{"compound": "C10H8Br2Cl2CuN2", "space_group": "No. 14", "method": "r2SCAN+rVV10", "opposite-spin valence band edge below the VBM [eV]": 0.71, "absolute difference between majority- and minority-spin CBM energies [eV]": 1.38}
{"compound": "GeSeS", "space_group": "No. 14", "method": "r2SCAN+rVV10", "effective electron mass along a* [m_e]": 0.42, "m_e* along b [m_e]": 0.90, "electron effective mass along [001] [m_e]": 0.91}
{"compound": "Bi4As3Se", "space_group": "No. 6", "method": "r2SCAN+rVV10", "ε″ (interband, 3 eV)": 12, "ε″ (interband, 5 eV)": 2.7}
{"compound": "Fe3AgN", "space_group": "Pm-3m", "method": "r²SCAN", "ε″ (interband, 3 eV)": 16, "ε″ (interband, 5 eV)": 9.4}